Calculated properties

| compound | symmetry | theory | mean atomic volume [Å3/atom] |
|---|---|---|---|
| tetragonal Ta5Ga2As | #140 | r2SCAN+rVV10 | 16.3 |
| Li11TiP5 | Cm | GGA-PBEsol | 14.9 |
| LuRe2 | P63/mmc | r²SCAN | 17.9 |
| La2Cu7Ga3 | P2/m | r²SCAN | 16.4 |